First-principles data

Compound & Symmetry & System & Method & Remark & Result \\
\hline
Ce$_{2}$O$_{2}$Se & P-3m1 & on the lattice of Yb2O2Se & r²SCAN & - & lowest optical phonon at the zone centre (negative if imaginary) 122.2 cm⁻¹ \\
Nb$_{2}$V$_{2}$CN$_{3}$ & Pm & - & PET-MAD-S 1.6 (machine-learned potential) & without LO-TO splitting & highest zone-center phonon 714 cm-1 \\
La$_{2}$PdZnAs$_{2}$O$_{2}$ & P-4m2 & -0.8% uniaxial strain along [100] & r²SCAN & - & lowest optical phonon at the zone centre (negative if imaginary) 57.15 cm⁻¹ \\
TaV$_{2}$N$_{3}$ & P4/mmm & on the lattice of TaNb2N3 & GGA-PBEsol & - & magnetic moment 0.2 μB/atom \\